First-principles data

* Sr-Sc-Ni compound SrSc4Ni5 (P4/mmm), (110) facet, thickness t = 6.8 Å: r2SCAN surface energy 1.20 J/m²